{"formula": "tapiolite ferrous tantalate", "xc": "r²SCAN+U", "electron density of states mass [m_e]": 2.1, "effective density of conduction states at 300 K [per cm³]": 7.4e+19, "distance to the next conduction band of its spin [eV]": 0.06, "hole mass [m_e]": 22, "hole density of states mass [m_e]": 28, "effective density of valence states at 300 K [per cm³]": 3.7e+21}
{"formula": "gadolinium magnesium aluminum sulfide Gd3MgAlS7", "sg": "P63, no. 173", "xc": "r2SCAN", "electron density of states mass [m_e]": 19, "effective density of conduction states at 300 K [per cm³]": 2e+21, "distance to the next conduction band of its spin [eV]": 0.00, "hole mass [m_e]": 1.1, "hole density of states mass [m_e]": 1.6, "effective density of valence states at 300 K [per cm³]": 5.1e+19}
{"formula": "Sc4RhAl12 intermetallic", "sg": "Im-3m, no. 229", "xc": "r2SCAN", "unscreened plasma energy of free electrons [eV]": 3.37, "lowest plasmon [eV]": 15.70, "sunlight absorbed by an opaque piece [%]": 40, "daylight through a 10 nm film [%]": 17, "mean interband ε2 from 800 to 2500 nm": 44}
{"formula": "Cs2CaPuCl6", "sg": "Fm-3m", "xc": "r²SCAN+rVV10", "energy above hull [meV/atom]": 29, "cohesive energy [eV/atom]": 4.02, "density [g/cm³]": 3.85, "formation energy with spin-orbit coupling [eV/atom]": -2.451}
{"formula": "Sr2MgS3", "sg": "Pnma", "xc": "r²SCAN shifted to the HSE06 gap", "onset of direct absorption at 1 per μm [eV]": 3.97, "computed onset above band gap [eV]": 0.42, "onset of direct absorption at 10 per μm [eV]": 4.63, "direct absorption at 589 nm [per μm]": 0.00, "efficiency of an ideal solar cell 0.5 μm thick by direct absorption [%]": 0.1}
{"formula": "Fe9Ge", "sg": "C2/m", "xc": "r2SCAN", "shear modulus [GPa]": 81.8, "Young's modulus [GPa]": 212, "Poisson ratio": 0.30, "density [g/cm³]": 8.09, "hydrostatic bulk modulus [GPa]": 174, "universal anisotropy index": 1.4, "experiment": "Fe0.9Ge0.1 (α solid solution, Im-3m): density = 7.97 g/cm³ (heat treated at 1000 C)"}
{"formula": "strontium metatantalate", "sg": "P-31m, no. 162", "xc": "r²SCAN shifted to the HSE06 gap", "refractive index at long wavelengths": 1.93, "electronic permittivity": 3.74, "refractive index at 589 nm": 1.97, "birefringence at long wavelengths": 0.102, "birefringence at 589 nm": 0.110, "Abbe number": 38}
{"formula": "BaInSn", "sg": "P-6m2", "case": "119Sn Mössbauer spectrum", "xc": "r2SCAN", "isomer shift against CaSnO3 or SnO2 (Sn) [mm/s]": 1.94, "quadrupole splitting (Sn) [mm/s]": 1.05, "field gradient Vzz (Sn) [×10²¹ V/m²]": -12.6, "field gradient's asymmetry (Sn)": 0.00}
{"formula": "lanthanum gold germanide LaAuGe2", "sg": "Cmcm, no. 63", "xc": "r2SCAN", "mean Bader charge (La) [e]": 1.58, "mean Bader charge (Au) [e]": -1.01, "mean Bader charge (Ge) [e]": -0.29}
{"formula": "sodium cobalt oxide Na4CoO4", "sg": "P-1, no. 2", "xc": "r²SCAN+U", "gap slope with pressure [meV/GPa]": -10.4, "computed gap slope with log volume [eV]": 0.59, "computed least direct gap slope with log volume [eV]": 0.59, "log moment slope with log volume": 0.02, "hydrostatic bulk modulus [GPa]": 56.9}
{"formula": "LaScZn2Ga2", "sg": "P-3m1", "xc": "r2SCAN", "unscreened plasma energy of free electrons [eV]": 3.71, "least unscreened plasma energy over polarisations [eV]": 2.18, "lowest plasmon [eV]": 13.39, "sunlight absorbed by an opaque piece [%]": 47, "daylight through a 10 nm film [%]": 25, "width of hyperbolic range [eV]": 0.00}
{"formula": "barium bismuth cobalt oxide BaBiCoO4", "sg": "P-1, no. 2", "xc": "r²SCAN+U", "hole mass (at 9° from [10−1]) [m_e]": 10, "hole mass (at 3° from [110]) [m_e]": 39}
{"formula": "mercury vanadium selenide HgV2Se4", "sg": "C2/m, no. 12", "xc": "r²SCAN+rVV10", "volume [Å³/atom]": 25}
{"formula": "VW3Mo2 intermetallic", "sg": "Cmmm, no. 65", "xc": "r2SCAN", "absorption of a small sphere in water (400 to 700 nm) [μm²/μm³]": 11, "absorption of a small sphere in water (700 to 1350 nm) [μm²/μm³]": 4.1}
{"formula": "cesium lithium barium bromide Cs2Li2BaBr6", "sg": "C2/m, no. 12", "xc": "r²SCAN+rVV10", "volume [Å³/atom]": 39}
{"formula": "rhodium telluride Rh3Te2", "sg": "Ibam, no. 72", "xc": "r2SCAN", "colour CIELAB (L*)": 79, "colour CIELAB (a*)": 0.00, "colour CIELAB (b*)": 0.00, "colour CIELAB (C*)": 0.00}